GW (G0W0 from HSE06) gives Sc<sub>5</sub>C<sub>3</sub>N in P6<sub>3</sub>mc a computed smallest direct gap of 0.634 eV.
GW (G0W0 from r2SCAN) gives ZrSn<sub>2</sub>S<sub>6</sub> in R-3 a computed smallest direct gap of 1.961 eV.
Measurements on unstrained SnO2 (rutile, P42/mnm) find a band gap of 3.6 eV (single crystal). HSE06 hybrid DFT gives tetragonal rutile tin dioxide (-2.4% (100) biaxial strain) a computed smallest direct gap of 3.250 eV, an energy relative to the unstrained cell of 13.30 meV/atom and a mean in-plane stress, positive in tension of -7.384 GPa.
HSE06+D3(BJ) gives WSTe in R3m a computed smallest direct gap of 2.021 eV.
HSE06 hybrid DFT predicts that cristobalite-type PNO in I2<sub>1</sub>2<sub>1</sub>2<sub>1</sub> (+2% biaxial strain in (010), no Poisson relaxation) has a computed smallest direct gap of 6.984 eV, an energy relative to the unstrained cell of 5.648 meV/atom and a mean in-plane stress, positive in tension of 3.839 GPa.
DFT-LDA gives In2AlN3 in P-3m1 (at 9 GPa) a computed smallest direct gap of 1.493 eV.
r2SCAN0 predicts that Ga<sub>5</sub>As<sub>4</sub>Sb in I-4 has a computed smallest direct gap of 1.976 eV.
HSE06 hybrid DFT gives Al<sub>3</sub>P<sub>2</sub>As in Imm2 (+1.6% (001) biaxial strain) a computed smallest direct gap of 2.341 eV.